Simulation summary

With r2SCAN, we obtain for Ba₆Au₃N₂ (space group I4/mmm, no. 139) an Im ε_inter at ħω = 3 eV of 2.8 and an Im ε_inter at ħω = 5 eV of 5.6. Calculations on Ca₂ZnGe (space group P2₁/m, no. 11) with r2SCAN yield a Ge NQCC (absolute value) of 4.05 MHz and a highest-frequency Ge NQR line of 0.671 MHz. With r2SCAN+U, we obtain for CsTl₂V₃F₁₂ (space group R3̄m, no. 166) a magnetization M of 0.33 μB per atom. With r2SCAN+U, we obtain for BaHoCo4O7 (space group Cmc21) a number of electrons in occupied 2p states per O atom of 5.2 and a centroid of the occupied O 2p PDOS (E_VBM = 0) of -3.24 eV.